Simulation summary

With LAK ΔSCF on r²SCAN geometries, we obtain for a Zn atom (neighbours O at 1.90, 1.99, 2.01 and 2.06 Å; nearest metal Ga at 2.73 Å; 2.07 Å from the defect) at an O vacancy (charge +2; the missing O was bonded to 1 In and 3 Zn; nearest metals Zn at 2.1 Å, In at 2.2 Å, Zn at 2.7 Å, Zn at 2.8 Å and Ga at 3.3 Å) in amorphous InGaZnO4 with a low mass density of 5.53 g cm⁻³ (remark: not checked against measurements; a learned potential made the glass; without the cell's charged background, about 0.2 eV higher per unit of positive charge) a Zn 2p BE shift vs. mean Zn BE of the defect-free film of 0.57 eV.